[HSE06-D3(BJ) on r2SCAN+rVV10 geometries] α-In2Se3-type In2Te3 bilayer with AcBbA BcCaB stacking and the fourfold-coordinated cations of both layers next to the interface, atomic planes listed from the bottom, A/B/C for anions and a/b/c for cations (remark: not checked against measurements; a layer's own planes slip at some shifts, so it may keep its form only by symmetry): electrostatic potential step (vacuum above minus below) = -29.0 mV